Relaxed structures from a DFT study of these cases:
- HfCl4 adsorbed on a full inhibitor layer of 1-hexene (bound by BuCHCH2 → C6H11* + ½ H2; 4.4 per nm²) on bare Ru(0001)
- the reaction HfCl4 → HfCl3* + Cl* at a full inhibitor layer of 1-hexene (bound by BuCHCH2 → C6H11* + ½ H2; 4.4 per nm²) on bare Ru(0001)
- HfCl4 adsorbed on a full inhibitor layer of 1-hexene (bound by BuCHCH2 → C6H11* + ½ H2; 4.4 per nm²), less one molecule per cell, on bare Ru(0001)
- the reaction HfCl4 → HfCl3* + Cl* at a full inhibitor layer of 1-hexene (bound by BuCHCH2 → C6H11* + ½ H2; 4.4 per nm²), less one molecule per cell, on bare Ru(0001)

They can include metastable forms and reference structures, such as a clean host or a free molecule. Learned potentials proposed many of the starting structures, and made any amorphous part.

A slab (C36Cl4H66HfRu100), relaxed in r2SCAN+rVV10 with the first 50 atoms held:
207
Lattice="13.485 0 0 -6.7425 11.6784 0 0 0 27.5" pbc="T T F"
Ru 0 1.557 6
Ru 2.697 1.557 6
Ru 5.394 1.557 6
Ru 8.091 1.557 6
Ru 10.788 1.557 6
Ru -1.349 3.893 6
Ru 1.348 3.893 6
Ru 4.045 3.893 6
Ru 6.742 3.893 6
Ru 9.439 3.893 6
Ru -2.697 6.229 6
Ru 0 6.229 6
Ru 2.697 6.229 6
Ru 5.394 6.229 6
Ru 8.091 6.229 6
Ru -4.046 8.564 6
Ru -1.349 8.564 6
Ru 1.348 8.564 6
Ru 4.045 8.564 6
Ru 6.742 8.564 6
Ru -5.394 10.9 6
Ru -2.697 10.9 6
Ru 0 10.9 6
Ru 2.697 10.9 6
Ru 5.394 10.9 6
Ru 1.348 0.779 8.126
Ru 4.045 0.779 8.126
Ru 6.742 0.779 8.126
Ru 9.439 0.779 8.126
Ru 12.136 0.779 8.126
Ru 0 3.114 8.126
Ru 2.697 3.114 8.126
Ru 5.394 3.114 8.126
Ru 8.091 3.114 8.126
Ru 10.788 3.114 8.126
Ru -1.349 5.45 8.126
Ru 1.348 5.45 8.126
Ru 4.045 5.45 8.126
Ru 6.742 5.45 8.126
Ru 9.439 5.45 8.126
Ru -2.697 7.786 8.126
Ru 0 7.786 8.126
Ru 2.697 7.786 8.126
Ru 5.394 7.786 8.126
Ru 8.091 7.786 8.126
Ru -4.046 10.121 8.126
Ru -1.349 10.121 8.126
Ru 1.348 10.121 8.126
Ru 4.045 10.121 8.126
Ru 6.742 10.121 8.126
Ru 5.378 1.55 10.223
Ru 10.779 1.548 10.232
Ru 0 1.572 10.246
Ru -1.338 3.902 10.243
Ru 1.348 3.913 10.215
Ru 9.422 3.904 10.249
Ru -2.698 6.217 10.192
Ru 2.707 6.233 10.208
Ru 5.392 6.22 10.238
Ru -1.357 8.551 10.242
Ru 6.752 8.584 10.215
Ru -2.704 10.911 10.241
Ru 2.691 10.896 10.248
Ru 5.395 10.897 10.25
Ru 2.695 1.546 10.253
Ru 8.092 1.55 10.259
Ru 4.063 3.892 10.264
Ru 6.739 3.883 10.252
Ru 0.019 6.228 10.281
Ru 8.117 6.218 10.265
Ru -4.035 8.558 10.27
Ru 1.38 8.568 10.269
Ru 4.025 8.56 10.266
Ru -5.401 10.918 10.256
Ru 0.008 10.905 10.253
Ru 1.385 0.787 12.305
Ru 6.785 0.781 12.319
Ru 9.407 0.776 12.287
Ru 0.013 3.101 12.34
Ru 2.674 3.088 12.264
Ru 8.106 3.121 12.293
Ru 10.755 3.076 12.286
Ru -1.338 5.438 12.313
Ru 4.053 5.422 12.311
Ru 6.741 5.428 12.287
Ru 0.019 7.801 12.3
Ru 5.437 7.757 12.27
Ru 8.054 7.792 12.263
Ru -1.362 10.106 12.269
Ru 6.717 10.143 12.305
Ru 4.07 10.166 12.304
Ru 4.002 0.793 12.398
Ru 12.099 0.819 12.357
Ru 5.404 3.123 12.357
Ru 1.312 5.414 12.38
Ru 9.43 5.434 12.385
Ru -2.681 7.84 12.448
Ru -4.053 10.132 12.379
Ru 1.318 10.072 12.445
Ru 2.737 7.797 12.587
C 5.346 1.524 13.763
C 2.678 6.116 13.826
C -2.681 6.294 13.768
C -2.762 9.284 13.866
C -0.498 1.956 13.973
H 6.323 0.896 14.073
H 11.109 3.004 14.09
H 3.627 5.41 14.074
H -1.667 5.771 14.106
C 2.184 9.079 14.116
C 11.58 1.944 14.203
H -1.822 9.869 14.16
H 0.209 8.177 14.286
Cl 6.621 7.047 14.352
C 0.788 9.141 14.393
C 5.319 2.716 14.546
Cl 5.513 10.023 14.499
C 1.56 5.608 14.575
C 9.74 5.876 14.594
C -3.86 9.695 14.642
H 0.167 1.446 14.678
H 2.783 9.777 14.725
H 8.986 6.628 14.802
H -4.641 8.96 14.822
H 7.419 2.798 14.918
H 4.351 3.046 14.916
H 0.841 6.348 14.921
Hf 4.163 7.83 14.949
H 0.952 3.612 15.026
H 3.385 0.025 15.186
H 10.695 0.23 15.195
H -0.403 10.761 15.189
H 6.544 4.285 15.285
C 10.829 1.301 15.361
H 9.821 1.734 15.384
C 6.491 3.196 15.363
H 2.634 3.948 15.383
C 1.624 4.373 15.435
H 9.196 4.048 15.615
C 0.235 9.952 15.552
H -5.81 11.443 15.582
H 10.903 4.467 15.71
C 9.89 4.889 15.721
C -3.766 10.803 15.66
H -1.298 8.513 16.047
H 1.084 10.443 16.044
C -5.09 11.126 16.345
Cl 4.471 5.949 16.428
H -3.032 10.502 16.42
H 7.527 9.147 16.484
H 5.738 0.789 16.595
H 7.483 0.966 16.601
C -0.545 9.12 16.572
H 12.438 0.926 16.744
C 11.503 1.5 16.717
H 11.78 2.554 16.847
C 6.425 2.811 16.844
H 0.933 7.567 16.825
C 1.235 4.622 16.889
H 0.19 4.96 16.922
H 1.806 0.305 17.01
Cl 3.724 9.072 16.97
C 6.564 1.316 17.088
C 9.627 5.595 17.055
H 8.565 5.87 17.106
H -3.303 6.541 17.074
H -1.107 9.805 17.22
C -5.693 9.975 17.152
H 0.792 2.562 17.3
H 5.485 3.181 17.271
H 1.842 5.43 17.31
H 7.228 3.341 17.374
C 0.316 8.223 17.449
H 6.842 10.31 17.581
H 10.31 0.015 17.704
H 2.433 3.038 17.699
C 1.388 3.37 17.74
H 9.675 1.643 17.829
C 10.601 1.057 17.862
H -1.199 6.729 17.868
H -3.875 8.998 17.858
H 1.025 8.843 18.007
H 9.476 3.805 18.236
H -2.412 4.524 18.225
C 10.003 4.765 18.273
C -4.784 9.455 18.259
C -0.518 7.39 18.411
C 6.595 0.951 18.565
H -0.014 11.555 18.711
H 8.194 8.697 18.858
H -4.478 10.264 18.93
H 5.668 1.246 19.062
H 7.419 1.458 19.075
H 0.108 6.767 19.053
H -1.127 8.032 19.054
C 11.263 1.21 19.224
C 0.974 3.593 19.187
H -0.064 3.932 19.247
H 12.175 0.609 19.281
H 11.542 2.25 19.413
C 9.691 5.477 19.581
H -3.258 6.427 19.644
H 1.597 4.357 19.658
H 8.623 5.695 19.659
H 1.058 2.679 19.778
H 10.602 0.887 20.03
H 9.974 4.874 20.445

A slab (C36Cl4H66HfRu100), relaxed in r2SCAN+rVV10 with the first 50 atoms held:
207
Lattice="13.485 0 0 -6.7425 11.6784 0 0 0 27.5" pbc="T T F"
Ru 0 1.557 6
Ru 2.697 1.557 6
Ru 5.394 1.557 6
Ru 8.091 1.557 6
Ru 10.788 1.557 6
Ru -1.349 3.893 6
Ru 1.348 3.893 6
Ru 4.045 3.893 6
Ru 6.742 3.893 6
Ru 9.439 3.893 6
Ru -2.697 6.229 6
Ru 0 6.229 6
Ru 2.697 6.229 6
Ru 5.394 6.229 6
Ru 8.091 6.229 6
Ru -4.046 8.564 6
Ru -1.349 8.564 6
Ru 1.348 8.564 6
Ru 4.045 8.564 6
Ru 6.742 8.564 6
Ru -5.394 10.9 6
Ru -2.697 10.9 6
Ru 0 10.9 6
Ru 2.697 10.9 6
Ru 5.394 10.9 6
Ru 1.348 0.779 8.126
Ru 4.045 0.779 8.126
Ru 6.742 0.779 8.126
Ru 9.439 0.779 8.126
Ru 12.136 0.779 8.126
Ru 0 3.114 8.126
Ru 2.697 3.114 8.126
Ru 5.394 3.114 8.126
Ru 8.091 3.114 8.126
Ru 10.788 3.114 8.126
Ru -1.349 5.45 8.126
Ru 1.348 5.45 8.126
Ru 4.045 5.45 8.126
Ru 6.742 5.45 8.126
Ru 9.439 5.45 8.126
Ru -2.697 7.786 8.126
Ru 0 7.786 8.126
Ru 2.697 7.786 8.126
Ru 5.394 7.786 8.126
Ru 8.091 7.786 8.126
Ru -4.046 10.121 8.126
Ru -1.349 10.121 8.126
Ru 1.348 10.121 8.126
Ru 4.045 10.121 8.126
Ru 6.742 10.121 8.126
Ru 10.793 1.542 10.243
Ru 2.698 1.552 10.249
Ru 5.381 1.552 10.22
Ru -1.338 3.901 10.241
Ru 1.346 3.912 10.217
Ru 6.735 3.891 10.247
Ru 9.419 3.905 10.241
Ru -2.7 6.217 10.191
Ru 2.707 6.229 10.203
Ru -1.358 8.55 10.238
Ru 6.751 8.577 10.22
Ru -5.397 10.919 10.24
Ru -2.701 10.912 10.237
Ru 2.696 10.898 10.243
Ru 5.395 10.896 10.23
Ru 8.092 1.549 10.254
Ru -0.015 1.565 10.264
Ru 4.059 3.899 10.267
Ru 0.016 6.224 10.284
Ru 5.388 6.23 10.253
Ru 8.112 6.225 10.267
Ru -4.035 8.555 10.265
Ru 1.377 8.571 10.265
Ru 4.031 8.552 10.279
Ru 0.008 10.909 10.252
Ru 1.419 0.791 12.295
Ru 6.787 0.785 12.321
Ru 9.391 0.776 12.289
Ru 0.001 3.088 12.345
Ru 2.665 3.091 12.265
Ru 8.102 3.122 12.287
Ru 10.751 3.081 12.276
Ru -1.355 5.446 12.316
Ru 4.061 5.427 12.327
Ru 6.742 5.416 12.278
Ru 0.012 7.802 12.293
Ru 5.45 7.765 12.346
Ru 8.055 7.804 12.265
Ru -1.358 10.108 12.263
Ru 4.067 10.146 12.298
Ru 6.749 10.144 12.267
Ru 4.004 0.796 12.393
Ru 5.404 3.129 12.355
Ru 1.294 5.405 12.38
Ru 9.406 5.436 12.385
Ru -2.684 7.841 12.441
Ru -4.041 10.14 12.377
Ru 1.324 10.077 12.44
Ru 12.084 0.822 12.538
Ru 2.714 7.797 12.55
C 5.346 1.532 13.759
C 2.631 6.115 13.812
C -2.716 6.308 13.773
C -2.745 9.282 13.857
H 6.328 0.92 14.079
C -0.604 2.134 14.052
H 11.003 3.193 14.064
H 3.591 5.4 14.071
H -1.724 5.769 14.125
C 2.203 9.071 14.105
H -1.786 9.856 14.132
C 11.465 2.134 14.235
H 0.203 8.222 14.294
Cl 5.543 10.694 14.27
C 0.808 9.169 14.39
C 5.285 2.724 14.54
C 1.494 5.605 14.555
C 9.682 5.942 14.596
Cl 6.527 7.48 14.592
C -3.807 9.732 14.657
H 2.832 9.751 14.702
H 0.032 1.656 14.799
H 8.931 6.71 14.761
H 7.378 2.861 14.934
H 4.304 3.033 14.895
H 0.785 6.355 14.901
Hf 4.068 7.651 14.934
H -4.614 9.033 14.867
H 0.947 3.596 15.009
H 10.373 0.505 15.179
H -0.416 10.768 15.177
H -3.064 11.66 15.184
H 6.461 4.327 15.284
H 1.216 0.124 15.431
C 10.666 1.539 15.391
C 6.435 3.235 15.368
H 2.591 4.003 15.449
C 1.564 4.387 15.44
H 9.728 2.1 15.465
C 0.283 10.011 15.538
H 10.734 4.432 15.694
C -3.627 10.845 15.653
H 8.978 4.272 15.762
C 9.797 4.999 15.76
H 1.133 10.568 15.953
H -1.162 8.547 16.189
C -4.922 11.385 16.246
H 7.335 9.606 16.324
Cl 4.321 5.861 16.51
H -2.996 10.462 16.468
H 5.754 0.807 16.608
H 7.491 1.048 16.636
C -0.391 9.192 16.638
H 12.26 0.915 16.702
C 11.385 1.574 16.736
H 0.036 4.952 16.842
H 1.125 7.667 16.814
Cl 4.095 9.179 16.792
H 2.07 0.54 16.913
H 11.764 2.586 16.927
C 6.362 2.855 16.851
C 1.092 4.646 16.866
H -2.974 6.592 17.029
C -5.75 10.355 17.014
C 6.553 1.368 17.106
C 9.765 5.788 17.073
H 8.79 6.285 17.166
H 0.683 2.584 17.318
H 5.403 3.191 17.261
H 1.651 5.479 17.302
H -0.924 9.879 17.306
H 7.135 3.418 17.39
H 6.855 10.854 17.431
C 0.57 8.352 17.467
H 10.073 0.144 17.652
H 2.299 3.111 17.75
H -4.181 9.028 17.746
C 1.246 3.418 17.753
C 10.465 1.144 17.871
H 9.599 1.816 17.898
H 1.325 9.008 17.912
H -0.867 6.865 18.124
C -4.987 9.656 18.134
H -2.473 4.468 18.22
H 9.304 4.093 18.311
C 10.018 4.925 18.301
C 6.578 1.02 18.588
C -0.143 7.562 18.554
H 7.833 9.011 18.711
H 0.016 11.634 18.749
H -4.541 10.38 18.822
H 5.63 1.277 19.067
H 7.368 1.571 19.105
H 12.015 0.458 19.219
C 11.162 1.142 19.223
C 0.788 3.667 19.183
H -0.252 4.006 19.207
H 0.558 6.98 19.155
H -0.687 8.231 19.226
H 11.538 2.138 19.472
C 9.912 5.71 19.602
H -2.859 6.537 19.619
H 1.395 4.442 19.656
H 8.912 6.134 19.718
H 0.858 2.765 19.793
H 10.488 0.828 20.022
H 10.111 5.078 20.469
